{"formula": "PtSBr₂", "sg": "No. 2", "xc": "r²SCAN+rVV10 shifted to the HSE06 gap", "calculated onset energy in excess of the band gap E_g [eV]": 0.08, "threshold energy for direct absorption of 10 per micrometer [eV]": 2.80, "direct absorption coefficient at 589 nm [per μm]": 0.00, "photovoltaic efficiency limit of a 0.5 μm film from direct optical transitions [%]": 14.0}
{"formula": "potassium calcium tin sulfide K₂CaSn₂S₄", "sg": "No. 12", "xc": "r²SCAN+rVV10 shifted to the HSE06 gap", "calculated onset energy in excess of the band gap E_g [eV]": 0.08, "threshold energy for direct absorption of 10 per micrometer [eV]": 2.29, "direct absorption coefficient at 589 nm [per μm]": 6.4, "photovoltaic efficiency limit of a 0.5 μm film from direct optical transitions [%]": 27.3}
{"formula": "Ba2GdMoO6", "sg": "C2/m", "xc": "r²SCAN+U shifted to the HSE06 gap", "calculated onset energy in excess of the band gap E_g [eV]": 1.35, "threshold energy for direct absorption of 10 per micrometer [eV]": 3.10, "direct absorption coefficient at 589 nm [per μm]": 0.12, "photovoltaic efficiency limit of a 0.5 μm film from direct optical transitions [%]": 5.5}
{"formula": "ScPSe₂S₂", "sg": "No. 2", "xc": "r²SCAN+rVV10 shifted to the HSE06 gap", "calculated onset energy in excess of the band gap E_g [eV]": 0.17, "threshold energy for direct absorption of 10 per micrometer [eV]": 3.09, "direct absorption coefficient at 589 nm [per μm]": 0.00, "photovoltaic efficiency limit of a 0.5 μm film from direct optical transitions [%]": 15.1}
{"formula": "Tl₃NbSe₃S", "sg": "No. 160", "xc": "r²SCAN shifted to the HSE06 gap+SOC", "calculated onset energy in excess of the band gap E_g [eV]": 0.20, "threshold energy for direct absorption of 10 per micrometer [eV]": 2.77, "direct absorption coefficient at 589 nm [per μm]": 0.00, "photovoltaic efficiency limit of a 0.5 μm film from direct optical transitions [%]": 12.6}
{"formula": "mercury titanium iodide HgTi₂I₆", "sg": "No. 12", "xc": "r²SCAN+U+rVV10 shifted to the HSE06 gap", "calculated onset energy in excess of the band gap E_g [eV]": 0.46, "threshold energy for direct absorption of 10 per micrometer [eV]": 2.60, "direct absorption coefficient at 589 nm [per μm]": 8.7, "photovoltaic efficiency limit of a 0.5 μm film from direct optical transitions [%]": 19.8}
{"formula": "scandium sulfide Sc₂S₃", "sg": "No. 15", "xc": "r²SCAN shifted to the HSE06 gap", "calculated onset energy in excess of the band gap E_g [eV]": 0.52, "threshold energy for direct absorption of 10 per micrometer [eV]": 3.02, "direct absorption coefficient at 589 nm [per μm]": 0.00, "photovoltaic efficiency limit of a 0.5 μm film from direct optical transitions [%]": 9.8}
{"formula": "rubidium potassium platinum selenide RbKPtSe₂", "sg": "No. 44", "xc": "r²SCAN+rVV10 shifted to the HSE06 gap", "calculated onset energy in excess of the band gap E_g [eV]": 0.69, "threshold energy for direct absorption of 10 per micrometer [eV]": 3.20, "direct absorption coefficient at 589 nm [per μm]": 0.00, "photovoltaic efficiency limit of a 0.5 μm film from direct optical transitions [%]": 5.6}
{"formula": "AcTeCl", "sg": "No. 62", "xc": "r²SCAN+rVV10 shifted to the HSE06 gap", "calculated onset energy in excess of the band gap E_g [eV]": 0.75, "threshold energy for direct absorption of 10 per micrometer [eV]": 3.45, "direct absorption coefficient at 589 nm [per μm]": 0.00, "photovoltaic efficiency limit of a 0.5 μm film from direct optical transitions [%]": 7.2}
{"formula": "Tl2PdI2Br2", "sg": "Pmm2", "xc": "r²SCAN+rVV10 shifted to the HSE06 gap", "calculated onset energy in excess of the band gap E_g [eV]": 1.05, "threshold energy for direct absorption of 10 per micrometer [eV]": 2.88, "direct absorption coefficient at 589 nm [per μm]": 0.62, "photovoltaic efficiency limit of a 0.5 μm film from direct optical transitions [%]": 10.9}
{"formula": "BaCa5Te6", "sg": "C2/m", "xc": "r²SCAN+rVV10 shifted to the HSE06 gap", "calculated onset energy in excess of the band gap E_g [eV]": 0.88, "threshold energy for direct absorption of 10 per micrometer [eV]": 3.36, "direct absorption coefficient at 589 nm [per μm]": 0.00, "photovoltaic efficiency limit of a 0.5 μm film from direct optical transitions [%]": 2.6}
{"formula": "rubidium copper arsenide Rb₂CuAs", "sg": "No. 63", "xc": "r²SCAN+rVV10 shifted to the HSE06 gap", "calculated onset energy in excess of the band gap E_g [eV]": 0.50, "threshold energy for direct absorption of 10 per micrometer [eV]": 2.56, "direct absorption coefficient at 589 nm [per μm]": 0.61, "photovoltaic efficiency limit of a 0.5 μm film from direct optical transitions [%]": 17.9}
{"formula": "rubidium plutonium tin iodide RbPuSnI₆", "sg": "No. 149", "xc": "r²SCAN+rVV10 shifted to the HSE06 gap", "calculated onset energy in excess of the band gap E_g [eV]": 0.08, "threshold energy for direct absorption of 10 per micrometer [eV]": 4.44, "direct absorption coefficient at 589 nm [per μm]": 0.00, "photovoltaic efficiency limit of a 0.5 μm film from direct optical transitions [%]": 7.5}
{"formula": "RbKOsF6", "sg": "P312", "xc": "r²SCAN shifted to the HSE06 gap", "calculated onset energy in excess of the band gap E_g [eV]": 4.46, "threshold energy for direct absorption of 10 per micrometer [eV]": 7.06, "direct absorption coefficient at 589 nm [per μm]": 0.00, "photovoltaic efficiency limit of a 0.5 μm film from direct optical transitions [%]": 1.1}
{"formula": "gold gallium sulfide AuGaS₂", "sg": "No. 7", "xc": "r²SCAN shifted to the HSE06 gap", "calculated onset energy in excess of the band gap E_g [eV]": 0.54, "threshold energy for direct absorption of 10 per micrometer [eV]": 3.05, "direct absorption coefficient at 589 nm [per μm]": 0.14, "photovoltaic efficiency limit of a 0.5 μm film from direct optical transitions [%]": 12.3}
{"formula": "Ag2CuCdBr6", "sg": "P1", "xc": "r²SCAN+rVV10 shifted to the HSE06 gap", "calculated onset energy in excess of the band gap E_g [eV]": 0.12, "threshold energy for direct absorption of 10 per micrometer [eV]": 1.32, "direct absorption coefficient at 589 nm [per μm]": 18, "photovoltaic efficiency limit of a 0.5 μm film from direct optical transitions [%]": 29.1}